DFT results

PBEsol+DMFT run on tetragonal Ga4 Mn5 Zn1 (P4/mmm), (001) plane strained biaxially by +2.4%, remaining dimensions unchanged finished: largest persistent d-electron local moment in the paramagnet = 2.869 Bohr magnetons, largest instantaneous d-shell magnetic moment = 3.170 Bohr magnetons
PBEsol+DMFT run on monoclinic Fe2 P4 Rh1 Ru1 (Pm) finished: largest persistent d-electron local moment in the paramagnet = 0.207 Bohr magnetons, largest instantaneous d-shell magnetic moment = 1.638 Bohr magnetons, mass enhancement m*/m = 1.301
PBEsol+DMFT run on monoclinic RhSi (rhodium silicide) (C2/m) finished: largest persistent d-electron local moment in the paramagnet = 0.000 Bohr magnetons, largest instantaneous d-shell magnetic moment = 1.163 Bohr magnetons, mass enhancement m*/m = 1.067
PBEsol+DMFT run on orthorhombic Mn2 Ni4 Pd1 Pt1 (Pmmm), (001) plane strained biaxially by +0.75% finished: largest persistent d-electron local moment in the paramagnet = 3.735 Bohr magnetons, largest instantaneous d-shell magnetic moment = 3.863 Bohr magnetons